Computed values

surface reaction SiH3Cl* → SiH2Cl* + H* over NiSi(111) (Ni/Si termination) at an iPr-amd coverage of 1.3 per nm², 1.54 nm² cell, iPr-amd: N,N'-diisopropylacetamidinate by optB88-vdW//rev-vdW-DF2 (remark: the same calculation in rev-vdW-DF2 missed its lab check on clean surfaces' barriers; getting through the layer probably has a higher barrier; no saddle, as the path falls straight to the products) → energy of the proposed path's top above the separately adsorbed products 1.29 eV, energy of the proposed path's top relative to the gas-phase reactant -0.29 eV